DFT results

With r2SCAN, we obtain for monoclinic Mo<sub>2</sub>As<sub>3</sub> (C2/m, No. 12) (remark: metallic, and in good metals electrons carry most of the heat) a bulk/shear modulus ratio of 1.64, a longitudinal speed of sound of 5.33 km/s, a v<sub>t</sub> of 3.09 km/s, an average sound speed v<sub>avg</sub> of 3.43 km/s, a characteristic Debye temperature Θ of 394 K and a minimum lattice contribution to the thermal conductivity of 0.95 W/mK.
Calculations on orthorhombic SrMg<sub>5</sub>Cu<sub>2</sub> (Immm, No. 71) with r2SCAN (remark: metallic, and in good metals electrons carry most of the heat) yield a bulk/shear modulus ratio of 1.98, a longitudinal speed of sound of 4.74 km/s, a v<sub>t</sub> of 2.60 km/s, an average sound speed v<sub>avg</sub> of 2.90 km/s, a characteristic Debye temperature Θ of 305 K and a minimum lattice contribution to the thermal conductivity of 0.69 W/mK.